Task: estimate the PBEsol ΔSCF on r2SCAN geometries result for a vacancy on the O sublattice in InGaZnO4 in P2/m (Ga and Zn ordered in rows, charge +2, on the O site with 1 Ga at 1.94 Å and 3 In at 2.21 to 2.23 Å, atom: In with 5 O at 2.10 to 2.21 Å, 2.4 Å from the defect) (remark: such values missed their lab check, which had only other elements).
Answer: In 3d core-level shift relative to the same site in the perfect crystal 0.90 eV and In 3d core-level binding energy shift relative to the average over In sites in the perfect crystal 0.92 eV